tetragonal strontium tin selenide SrSnSe$_{2}$ (#123) by r²SCAN+rVV10 → states at Fermi level with spin-orbit coupling 0.001 per eV per atom
PtHg (P4/mmm) by r²SCAN → mean Bader charge (Pt) -0.28 e, mean Bader charge (Hg) 0.28 e